Calculated properties

According to DFT (PBEsol), La₂CaTe₃ [P3̄m1] has a mean atomic volume of 32.1 Å³/atom. According to r2SCAN meta-GGA, ordered CdS₀.₇₅Se₀.₂₅ [I4/mmm] (under uniaxial strain of -1% in the [100] direction) has a mean atomic volume of 20.9 Å³/atom. According to optB86b-vdW, ordered Sn₀.₉Si₀.₁ [I4̄] has a mean atomic volume of 34.0 Å³/atom. According to r2SCAN+D4, Sr₂KO₆I [R3̄] has a mean atomic volume of 15.3 Å³/atom.